Within HSE06 on r2SCAN geometries, Ca on Al's site at the threading mixed (a+c) dislocation in aluminum nitride [P63mc] (1/3⟨11-23⟩(1-100) slip system, dislocation line along [0001], lowest-energy core configuration found, 1 defect per 10.0 Å of dislocation length) (remark: the same calculation in r2SCAN missed its lab check in Si; may not be converged with the cell's size) is found to have a dislocation binding energy of the defect with charge -1, positive if attractive of 2.90 eV, a dislocation binding energy of the defect with charge +1, positive if attractive of 5.01 eV and a dislocation binding energy of the defect with charge 0, positive if attractive of 3.75 eV.
Within dielectric-dependent r2SCAN hybrid on r2SCAN geometries, P on As's site at the perfect screw dislocation in gallium arsenide [F-43m] (Burgers vector 1/2⟨110⟩, line along ⟨110⟩, core structure: glide set, reconstructed with a double period, one defect per 16.0 Å of line) (remark: the same calculation in r2SCAN missed its lab check in Si) is found to have a dislocation binding energy of the defect with charge 0, positive if attractive of 0.06 eV.
Interstitial Li at the Si core of the 30° Shockley partial in SiC [F-43m] (Burgers vector 1/6⟨112⟩, line along ⟨110⟩, glide plane (111), core structure: glide set, with its core atoms paired along the line, one defect per 12.3 Å of line) was studied in HSE06 on r2SCAN geometries (remark: the same calculation in r2SCAN missed its lab check in Si), where its dislocation binding energy of the defect with charge +1, positive if attractive equals 0.81 eV.
Interstitial Ar at the 90° Shockley partial in Si [Fd-3m] (Burgers vector 1/6⟨112⟩, line along ⟨110⟩, glide plane (111), core structure: glide set, with the single-period reconstruction, one defect per 15.4 Å of line) was studied in HSE06 on r2SCAN geometries (remark: the same calculation in r2SCAN missed its lab check; the clean core has a lower form, which was corrected for), where its dislocation binding energy of the defect with charge 0, positive if attractive equals 2.94 eV.
In on Ge's site at the 30° Shockley partial in germanium [Fd-3m] (Burgers vector 1/6⟨112⟩, line along ⟨110⟩, glide plane (111), core structure: glide set, with its core atoms paired along the line, one defect per 16.1 Å of line) was studied in r²SCAN (remark: this method missed its lab check in Si), where its segregation energy to the dislocation with EF at VBM + 0.09 eV, sign chosen so that positive means attraction equals 0.42 eV and its segregation energy to the dislocation with EF at VBM + 0.23 eV, sign chosen so that positive means attraction equals 0.42 eV.
Si on P's site at the In core of the perfect 60° dislocation in indium phosphide [F-43m] (Burgers vector 1/2⟨110⟩, line along ⟨110⟩, glide plane (111), core structure: glide set, with a 5/7 ring and a single period, one defect per 16.7 Å of line) was studied in r²SCAN (remark: this method missed its lab check in Si; includes the potential of a charged line, which depends on the cell), where its segregation energy to the dislocation with EF at VBM + 0.22 eV, sign chosen so that positive means attraction equals 0.70 eV and its segregation energy to the dislocation with EF at VBM + 0.89 eV, sign chosen so that positive means attraction equals 0.70 eV.